r2SCAN on r2SCAN+rVV10 geometries predicts that an F atom (bonded to Cl; F-Cl 1.70 Å) of intact adsorbed ClF3 on amorphous HfO2 with 6.7 F per nm² (coverage 0.84 per nm²) (remark: one small patch, and a learned potential made the glass; the surface is metastable, as it has a lower form; partly dissociated, with a bond stretched by over 18%; at best metastable, as a reacted form is lower) has a F Bader charge (ground state) of -0.42 e.
PBEsol on r2SCAN geometries predicts that potassium in place of an titanium atom in amorphous TiN (avg. over sites) (remark: not checked against measurements; a learned potential made the glass; some hops differ from the host atom's; only 2 sites gave a value; sites were chosen for an easy hop of the host's atom) has a defect-pair binding energy with a neighbouring V_Ti (positive: attractive, negative: repulsive) of 0.07 eV and a vacancy-hop activation energy relative to Ti self-diffusion (migration barrier difference minus binding energy) of -0.15 eV.
r2SCAN ΔSCF on HSE06 geometries gives a Si atom (bonded to 4 O at 1.57 to 2.04 Å; 4.3 Å from the defect's centre; 2.5 Å into the amorphous SiO2 from the interface at the Ga face (0001) of GaN) at an O vacancy with added H (charge +3; 1.6 Å into the amorphous SiO2 from the interface at the Ga face (0001) of GaN) in a stack of GaN capped with SiO2 on its polar surfaces (remark: atoms' shifts narrowly missed their lab check; one small model of the interface; atoms move off their sites; the passivant doesn't stay bonded at the defect; the frozen core made Si's shifts 12% too large in test molecules) a Si 2p binding energy shift relative to the average inside the defect-free amorphous SiO2 of 1.75 eV.
r²SCAN predicts that one S atom captured by the Rh monovacancy in rhodium aluminide (space group Pm-3m) (remark: not checked against measurements; the small cell strains the interstitial, raising its energy) has a log₁₀(N_vac/N_host) for a trapped S fraction of 0.5 at T = 100 °C of -50.2, a log₁₀(N_vac/N_host) for a trapped S fraction of 0.5 at T = 400 °C of -28.3 and a log₁₀(N_vac/N_host) for a trapped S fraction of 0.5 at T = 800 °C of -18.1.
RPBE predicts that a Si dangling bond (three C back bonds) near the interface of SiO2 with the polar faces of 4H-SiC (0.8 Å into the 4H-SiC from interface 1, the Si face, (0001), of 4H-SiC against SiO2, total charge 0, reaction: among the atoms of Si-H + H2S, a step that breaks Si-H and S-H and forms Si-H, Si-S and O-H) (remark: one path at one site in one model; not checked against measurements) has a ΔE = E_final − E_initial of 0.77 eV.
RPBE on r2SCAN+rVV10 geometries predicts that one Zr atom on free-standing monolayer 1H-WS2 with O in place of one S of the upper face (remark: not checked against measurements; assumes that the spin changes freely) has an activation energy for passing through the sheet from above, starting from the landing site of 4.00 eV and an activation energy for passing through the sheet from below, starting from the landing site of 3.03 eV.
RPBE//r2SCAN+rVV10 gives the reaction H2(g) + CH3* → H* + CH4(g) (exchange with a surface group; the molecule's H atom bonds to the surface group's C atom, and the rest of the molecule stays on the surface) at a surface Ga atom on (110) face of GaP, otherwise bare (with H bound to one P next to the site, in a cell of 1.25 nm²) (remark: not checked against measurements) a reaction energy with reactants and products at infinite separation of -0.24 eV, a reaction energy from isolated reactants to adsorbed products (before desorption) of -0.07 eV and an E_des of the gas-phase product of -0.17 eV.
r²SCAN predicts that 4H-SiC (P63mc) at a substitutional V doping level of 7.6×10²⁰/cm³ (1.56% of Si lattice sites) (neutral dopants periodically arranged on quasi-cubic sites (4 C neighbors, C_s symmetry), undoped lattice constants from r2SCAN, SOC omitted) (remark: not checked against measurements; another form is close in energy, and other methods may prefer it) has a calculated mean position of the lowest majority-spin V d level in the band gap above the VBM of 1.11 eV, a calculated bottom of the lowest majority-spin V d level in the gap (above the valence band edge) of 1.08 eV, a calculated top of the lowest majority-spin vanadium d state in the gap, referenced to the valence band top of 1.15 eV, an occupancy of the lowest-lying majority-spin V d gap state of 100 % and a share on V of the lowest majority-spin V d level in the gap of 82 %.
rev-vdW-DF2 gives the reaction Ti(C6H6)2* → Ti(C6H6)* + C6H6* on Si/Ti-terminated Ti5Si3(0001) a length of the breaking Ti-C bond in the transition state of 2.39 angstrom, an imaginary frequency of the transition state (magnitude, rigid slab) of 107 cm⁻¹, a net QTAIM charge on the adsorbate in the transition state of -0.69 e and a ZPE correction to E_a,fwd of -0.07 eV.
optB88-vdW//rev-vdW-DF2 gives the reaction Ir(EtCp)(chd)* + O* → Ir(EtCp)* + cyclo[CH(O)CHCH2CH2CHCH]* on Ir(100) (chd: 1,3-cyclohexadiene) (remark: the same calculation in rev-vdW-DF2 missed its lab check; an adsorbed state has a lower form, perhaps behind a barrier; the path may rise further; only an estimate, as no saddle converged) an activation energy relative to the separately adsorbed reactants of 1.73 eV.
PBE0-D3(BJ)//ωB97X-D3(BJ) gives the gas-phase ligand-exchange reaction ScBr3 + In(CH3)3 → Sc(CH3)Br2 + In(CH3)2Br (remark: not checked against measurements) an enthalpy change of the reaction at 298 K of 36.3 kJ/mol.
HSE06 at r2SCAN's lattice gives F on N's site next to Sn on Ga's site in wurtzite GaN (space group P63mc) (charge +1, C1 but nearly Cs symmetry) an interatomic distance d_F–Ga from the defect F, averaged over 2 adjacent Ga atoms of 2.034 angstrom.
r2SCAN+rVV10 on r2SCAN geometries gives the recoil ejection of Cl from the surface of pristine Mo(110) after an uptake of 7.2 Cl atoms nm⁻² (topmost Cl, bonded to 3 Mo atoms of the slab, initial velocity along the outward normal, 0.84 nm² supercell, T = 0 K) (remark: the same calculation in r2SCAN missed its lab check on differences between elements' cohesive energies) a ΔE for removal of neutral Cl to infinity (all atoms frozen) of 4.37 eV.
r²SCAN gives ZnSe (F-43m) with 6.25% of the Zn atoms replaced by Li (1.4×10²¹ cm⁻³) (regularly spaced neutral dopants, constrained to the pristine r2SCAN cell, no SO coupling) (remark: the same calculation in HSE06 missed its lab check) a band-filling shift of the absorption edge for as many holes in the rigid bands of the dopant-free host of 0.428 eV, an optical hole mass with E_F shifted rigidly in the undoped host bands to give the same hole count of 0.717 m0 and a rigid-band unscreened plasma energy of the pristine host at equal hole density of 1.63 eV.
HSE06 predicts that an N vacancy near the interface of SiO2 on Si3N4 (model 2) (4.9 Å into the amorphous Si3N4 from interface 2, at a site bonded to 3 Si) (remark: one site in one model; a metastable level; the glass itself may hold the carrier; the carrier is trapped on other atoms nearby; its rebonding leaves an atom further out short of a bond; this method missed its lab check) has a +2/+1 CTL referenced to the VBM of amorphous Si3N4 of 0.92 eV, an energy from the +2/+1 transition level up to the amorphous Si3N4 CBM of 3.52 eV, a +2/+1 CTL referenced to the VBM of amorphous SiO2 of 3.53 eV and an energy from the +2/+1 transition level up to the amorphous SiO2 CBM of 3.94 eV.
optB86b-vdW predicts that monolayer H-WTe2 on a monolayer of polar Ga2S3 isostructural with α-In2Se3 (1×1 on 1×1 cells, the polar layer strained to fit, the polar layer's dipole away from H-WTe2, which lies on its sixfold side) (remark: not checked against measurements; rough, as the gap is nearly or fully closed) has a VB edge position relative to E_vac on the upper side of -4.886 eV and a conduction band edge with respect to the vacuum level above the slab of -4.764 eV.